NiCoMo2 in I4/mmm | LDA (VWN) | magnetic moment 0.0 μ_B/atom
Fe2NiCo in Imm2 | LDA | magnetic moment 1.6 μ_B/atom
FeAlLa2O6 in Fm-3m, superlattice with a 1 + 1 repeat | WC (remark: doubtful: the result may owe much to the strain of another method's geometry) | magnetic moment 0.5 μ_B/atom
PtCo3 in P4/mmm | HSE06 | magnetic moment 1.6 μ_B/atom
Al2CoIr2FeMn2 in P-4m2 | PBEsol | magnetic moment 0.9 μ_B/atom
Cd3Tm in Pm-3m | r2SCAN | magnetic moment 0.3 μ_B/atom
CoSmGe in P4/nmm | LDA | magnetic moment 2.0 μ_B/atom
AmI3 in P6_3/m | PBEsol+U | magnetic moment 1.5 μ_B/atom
GaInAl2Mn4 in P4/mmm, superlattice with a 2 + 2 repeat | r2SCAN | magnetic moment 1.6 μ_B/atom
NiAg in Cmmm | EV93 | magnetic moment 0.2 μ_B/atom
NbWFe2Co8 in P-4m2, 2 + 2 superlattice | r2SCAN | magnetic moment 1.4 μ_B/atom
VHfSe4 in P-3m1 | LDA | magnetic moment 0.2 μ_B/atom
Pb4Rh3Co3Ba2 in P6/mmm, superlattice with a 2 + 2 repeat | HSE06 | magnetic moment 0.5 μ_B/atom
xenotime-type DyAsO4 | HSEsol | magnetic moment 0.8 μ_B/atom
Fe2Co2PtNi in P6/mmm, 2 + 2 superlattice | PBEsol | magnetic moment 1.5 μ_B/atom
Cs2NiRhS4 in P2/m, 1 + 1 superlattice | HSE06 | magnetic moment 0.1 μ_B/atom